Calculated properties

Q: What does DFT (r2SCAN) give for triclinic Au5Ga2Bi2 (P-1)?
A: The resistivity times mean free path along worst axis is 26.9 ×10⁻¹⁶ Ω m².

Q: What does DFT (r2SCAN) give for triclinic Au5Si (P1)?
A: The resistivity times mean free path along worst axis is 25.9 ×10⁻¹⁶ Ω m².

Task: estimate the DFT (r2SCAN) result for rhombohedral ScZr3Ni8 (R3m).
Answer: resistivity times mean free path along worst axis 17.5 ×10⁻¹⁶ Ω m²

Task: estimate the DFT (r2SCAN) result for hexagonal YFe3Si2 (P6/mmm).
Answer: resistivity times mean free path along worst axis 53.1 ×10⁻¹⁶ Ω m²

Task: estimate the DFT (r2SCAN) result for tetragonal Ti2TaFe3 (P4/mmm).
Answer: resistivity times mean free path along worst axis 51.8 ×10⁻¹⁶ Ω m²

Q: What does DFT (r2SCAN) give for orthorhombic VMo4Rh5 (Pmmm)?
A: The resistivity times mean free path along worst axis is 9.39 ×10⁻¹⁶ Ω m².

Q: What does DFT (r2SCAN) give for monoclinic Nb4Mn2In5 (P2/m)?
A: The resistivity times mean free path along worst axis is 102 ×10⁻¹⁶ Ω m².

Q: What does DFT (r2SCAN) give for hexagonal MgIrGa (P-6m2)?
A: The resistivity times mean free path along worst axis is 25.5 ×10⁻¹⁶ Ω m².

Q: What does r²SCAN+rVV10 give for rhombohedral La4C2Se (R-3m)?
A: The resistivity times mean free path along worst axis is 68.6 ×10⁻¹⁶ Ω m².

Task: estimate the DFT (r2SCAN) result for tetragonal ScAu2Al2 (I4/mmm).
Answer: resistivity times mean free path along worst axis 14.5 ×10⁻¹⁶ Ω m²

Task: estimate the DFT (r2SCAN) result for Ni2Cu3 (R-3m).
Answer: resistivity times mean free path along worst axis 13.9 ×10⁻¹⁶ Ω m²

Task: estimate the DFT (r2SCAN) result for monoclinic Zr2CoCu (P21/m).
Answer: resistivity times mean free path along worst axis 24.8 ×10⁻¹⁶ Ω m²